1. Li3 O3 P1 S1 [No. 8]: GGA-PBEsol average electron effective mass 0.64 m₀
2. sodium tetrathiotantalate [No. 121]: r²SCAN average electron effective mass 1.13 m₀
3. Cu2HfS3 [C2/m]: SOGGA average electron effective mass 0.84 m₀
4. rhenium ditelluride [No. 2], 2D sheet, N = 2 layers: HSE06+D3 average electron effective mass 0.99 m₀
5. As1 O6 Sb1 Sc2 [No. 6]: HSE average electron effective mass 0.75 m₀
6. Al3Ga5As7Sb [Pm]: GGA-PBEsol (remark: doubtful: the gap is so narrow that the bands may be inverted) average electron effective mass 0.04 m₀
7. Ga3 In1 Se4 [No. 8], 2D sheet, N = 2 layers: r2SCAN+D3(BJ) average electron effective mass 0.16 m₀
8. LiAuP2 [C2/m]: TM (remark: doubtful: the gap is so narrow that the bands may be inverted) average electron effective mass 0.20 m₀
9. TlCrVI6 [P312]: HSE average electron effective mass 0.97 m₀
10. LiBa3SrBi3O12 [R-3m]: mBJ average electron effective mass 0.46 m₀
11. Au1 Ga1 S2 [No. 166]: optPBE-vdW average electron effective mass 0.26 m₀
12. Cs2 In4 K1 O4 Rb1 [No. 1]: GGA-PBEsol average electron effective mass 0.43 m₀
13. Cd5 Pb3 Se4 Sn2 Te6 [No. 5]: r²SCAN (remark: doubtful: the gap is so narrow that the bands may be inverted) average electron effective mass 0.23 m₀
14. Cl5 F3 H4 Na4 [No. 8]: GGA-PBEsol average electron effective mass 0.47 m₀
15. Al1 Ga1 Se2 [No. 8]: rVV10 (remark: doubtful: it relaxed to a cell whose proportions differ from the given one's by over 8%) average electron effective mass 0.12 m₀
16. platinum(IV) sulfide [No. 166]: HSE06+D3 (remark: doubtful) average electron effective mass 0.35 m₀
17. Cd1 I4 Pb1 [No. 12], 2D sheet, 1 monolayer: HSE06+D3 (remark: doubtful) average electron effective mass 0.71 m₀
18. BeHg3S4 [P-43m]: revTPSS average electron effective mass 0.09 m₀
19. Cl3 Li1 Zn1 [No. 36], 2D sheet, N = 3 layers: rVV10 average electron effective mass 0.44 m₀
20. Ge1 N4 Sn2 [No. 74]: GGA-PBEsol average electron effective mass 0.11 m₀
21. Ge2 S1 Te1 [No. 26], 2D sheet, N = 2 layers: r2SCAN+rVV10 (remark: doubtful) average electron effective mass 0.54 m₀
22. Hf2 Se10 Zr3 [No. 12]: r2SCAN+D3(BJ)-ATM (remark: doubtful) average electron effective mass 0.53 m₀
23. In2 Se1 Te1 [No. 8], 2D sheet, N = 4 layers: r2SCAN+D4 average electron effective mass 0.27 m₀
24. MgBe3Po4 [P-43m]: GGA-PBEsol average electron effective mass 0.09 m₀
25. SnSSe [C2/c], sheet, 2 layers: LDA (remark: doubtful) average electron effective mass 0.33 m₀
26. Al1 F6 Lu1 [No. 225]: mTASK (remark: doubtful) average electron effective mass 4.92 m₀
27. Ca1 Cr2 O8 Sr1 [No. 119]: SG4 average electron effective mass 1.36 m₀
28. Br2 H1 K1 [No. 194]: HSE average electron effective mass 0.43 m₀
29. Cl3 Fr1 Tl2 [No. 139]: rev-vdW-DF2 average electron effective mass 0.57 m₀
30. CdPSe2S [C2/m], sheet, 2 layers: r2SCAN+D3(BJ) average electron effective mass 0.21 m₀
31. Hg1 Se4 Zn3 [No. 156]: N12 (remark: doubtful: the gap is so narrow that the bands may be inverted) average electron effective mass 0.05 m₀
32. Ag1 In2 Na1 Te4 [No. 121]: r2SCAN+rVV10 average electron effective mass 0.11 m₀